Simulation summary

α-cristobalite SiO2(101) surface with 4.9 single silanol groups per nm², C atom (in a molecule with no bond to the surface; bonded to 2 H and 2 C; one of 2 alike) of intact adsorbed BuSH, coverage 0.61 per nm²
functional: r2SCAN ΔSCF on r2SCAN+rVV10 geometries
remark: its lab check passed, but had no case like this
C 1s BE (vs. E_vac of the adsorbate-free surface, one-point calibration to experiment): 290.24 eV

otherwise hydrogen-covered germanium (110) face, band of the rock of SiH2 bonded to Ge and Si (mixed with the rock of SiH3 bonded to Si; one mode per cell) at the reacting site after the step Si2H6(g) → Si2H5* + H* (at two bonded surface atoms (bare Ge and bare Ge)), 1.4 nm² cell
functional: rev-vdW-DF2
remark: not checked against measurements; the product may have lower forms; less sure, as it couples to atoms that were held
surface-normal component of the infrared intensity per cell: 0.6 km/mol